Simulation summary

Formula; Space group; Theory; Formation energy per atom [eV/atom]
ordered ZnS0.125Se0.5Te0.375; P3m1, #156; PET-OMat-S (machine-learned potential); -0.60